Compound & Symmetry & System & Method & Directionally averaged hole effective mass (harmonic mean) [m_e] \\
\hline
Sb2SSeTe & P2_1/m & 2D sheet, 2 layers & r2SCAN+rVV10 & 0.757 \\